DFT results

Calculations on the band of the Si-H stretch of SiH bonded to four Si (one mode per cell) at the reacting site after the step Si2H6(g) → Si2H5* + H* (at an adatom and the nearest rest atom (bare Si and bare Si)) on clean Si(111)-2×2 with adatoms (slab model with a cell area of 1.5 nm²) with GGA-PBEsol (remark: the product may have lower forms) yield a harmonic wavenumber of 2054 cm-1.
With rev-vdW-DF2, we obtain for the band of the torsion of OH bonded to Si (the higher in wavenumber of 2 such; one mode per cell) at the reacting site after the step O-H* + HfCl4 → O-HfCl3* + HCl on amorphous SiO2 surface with 4.1 OH groups per nm² (slab model with a cell area of 1.5 nm²) (remark: such values missed their lab check in r2SCAN+rVV10; one small patch, and a learned potential made the glass; the product may have lower forms; less sure, as it couples to atoms that were held) a harmonic wavenumber of 602 cm-1.